Q: What does derived from AMSET without the carriers' screening of phonons (r2SCAN's bands fitted to HSE06's, with spin-orbit coupling), and from the phonons' Boltzmann equation (r2SCAN) give for triclinic Cu₂ZnSiSe₃S in P1 (temperature: 300)?
A: The dimensionless figure of merit at 900 K, optimized over hole concentration, with the phonon thermal conductivity scaled from 300 K is 0.92.

Task: estimate the r2SCAN, with independent particles result for rhombohedral intermetallic Y₂Zn₁₇ in R-3m (gap: HSE06).
Answer: layer thickness d (OD = 3, λ = 193 nm) 55 nm, real part of the film's complex refractive index at 193 nm 0.50 and film k at 193 nm 2.12

Q: What does Boltzmann equation in r2SCAN+rVV10 give for AgIn3As2Se2 in P-4m2?
A: The wave-like tunneling fraction of the lattice thermal conductivity at 300 K from r2SCAN with van der Waals corrections is 5.32 % and the mode-averaged phonon linewidth normalized by frequency at 300 K in r2SCAN with van der Waals corrections is 3.0 %.

Task: estimate the Meep, on r2SCAN+U with the gap of HSE06 result for triclinic magnesium vanadium oxide (MgV₁₃O₁₈) in P1.
Answer: WGP ER (λ = 193 nm) 15.2 dB and wire-grid polarizer transmittance at 193 nm 44 %